Computed values

## Mo/o-Hf0.5Zr0.5O2/Mo stack in short circuit ((001)-oriented Pca2_1 film, (110)-oriented metal), 8-cation-plane ordered alloy film, Mo (bcc) strained to match, abrupt contacts, up-polarized single-domain state, P vs. cubic fluorite, top contact with 1/2 added F per terminal cation
PBEsol on r2SCAN+rVV10 geometries results
remark: not checked against measurements
Δ(E_CBM − EF) at the top interface relative to the stoichiometric termination: 0.33 eV